Computed values

crystal; symmetry; system; functional; remark; result
Ca3Au4; R-3, #148; Ag dopant on an Au site (AgAu) (site 1 of 3), substitution level 1/16; r2SCAN; -; electronic DOS in a window of about ±0.4 eV centered on the Fermi energy 0.418 states/eV per atom
H2PbAlO2F3; P-1; neutral F interstitial, 36-atom cell; MS0; -; "net μ_spin per cell 1 μB; highest spin magnetic moment among all atomic sites 0.319 μB"
ordered Sr1.75Ca0.25RuGa; R3m, #160; -; HSE06; -; calculated VBM–CBM gap 0.0 eV
Ti2PdN; P63/mmc, #194; -; PBEsol; -; lowest optical phonon frequency at Γ (imaginary shown as negative) 60.56 cm⁻¹
V3Se4; P63/m, #176; (0001) face, 5.0 Å thin film; PET-OMat-S (machine-learned potential); -; specific surface energy 0.6 J m-2
Ba2Pt6GaGe; R-3m, #166; neutral missing Pt atom (VPt), 30-site supercell, all Δμ = 0 relative to the elemental phases; r2SCAN; -; E_form 1.0 eV
ordered SnGe0.5Si1.5N4; Cc, #9; -; MACE-MPA-0 (machine-learned potential); -; volume per atom 13 Å^3/atom
Ti4AuC2Sb; P-6m2; -; PET-OMat-S (machine-learned potential); -; "isotropic shear modulus μ (Hill approximation) 63.83 GPa; isotropic Young's modulus in the Voigt–Reuss–Hill (VRH) scheme 166.3 GPa; elastic constant C11 228.3 GPa; elastic constant C12 94.89 GPa; elastic constant C13 95.64 GPa; elastic constant C33 233.5 GPa"
Mo6AgSe8 Chevrel phase; -; neutral Ag on the Se site (AgSe) (next to 1 Ag and 3 Mo), 30-site supercell, all Δμ = 0 relative to the elemental phases; HSE06; doubtful: it includes the strain energy of another functional's geometry; E_form 2.4 eV
Mn5FeCo4; P4/mmm, #123; (110) face, 5.9 Å thin film; MEAM (force field); -; specific surface energy 1.8 J m-2
BaPb5HfO8; Immm; -; PBEsol; -; volume per atom 18 Å^3/atom
La2GaTe; R-3m, #166; (11-20) face, 6.5 Å thin film; MACE-MPA-0 (machine-learned potential); -; specific surface energy 0.7 J m-2
Li2O; Fm-3m, #225; Si dopant on an O site (SiO), substitution level 1/16; HSE06; doubtful: the k-mesh, or the interpolation on it, may be too coarse; calculated energy gap between occupied and unoccupied states 0.245 eV
HfTaSSe3; P3m1, #156; neutral missing S atom (VS), 24-site supercell, all Δμ = 0 relative to the elemental phases; HSE06+D3(BJ); doubtful: it includes the strain energy of another functional's geometry; E_form 2.9 eV
Hf2ZrAlN; Cmc21; -; r2SCAN; -; bulk modulus B 156 GPa
TaSnS3Se; P3m1, #156; neutral missing S atom (VS) (site 1 of 3), periodic cell with 24 atoms; HSE06+D3(BJ); -; electronic DOS in a window of about ±0.4 eV centered on the Fermi energy 0.124 states/eV per atom
PtZn3; C2/m, #12; neutral missing Zn atom (VZn) (site 2 of 3), 32-atom supercell, Pt-rich conditions; BEEF-vdW; doubtful: it includes the strain energy of another functional's geometry; E_form 0.0 eV
NbPd5Si; Cmmm, #65; -; HSE12; -; electronic DOS in a window of about ±0.4 eV centered on the Fermi energy 0.469 states/eV per atom
Sr3Au2Sn2; C2/m; (001) surface, 15.1 Å film; optPBE-vdW; -; electronic DOS in a window of about ±0.2 eV centered on the Fermi energy 0.831 states/eV per atom
Ti4Zn; I4/mmm; neutral Ti-on-Zn antisite, 25-atom cell, Ti-rich; LDA; doubtful: it includes the strain energy of another functional's geometry; E_form 0.5 eV
Hf2ZrSnSe8; P2/m, #10; S dopant on a Se site (SSe) (site 2 of 4), substitution level 1/16; rVV10; -; electronic DOS in a window of about ±0.4 eV centered on the Fermi energy 0.206 states/eV per atom
V3GaO8; Cm; Ti substituting for V (site 1 of 3), 16.7% Ti; MS-B86bl; -; "net μ_spin per cell 3.001 μB; highest spin magnetic moment among all atomic sites 0.988 μB"
Hf2ZrRhAu2Al3; Amm2, #38; (010) face, 5.8 Å thin film; HSE06; -; E_vac − E_F 3.5 eV
Zn6Se5Te; P31m, #157; (10-10) face, 18.1 Å thin film; r2SCAN; -; electron affinity χ 3.7 eV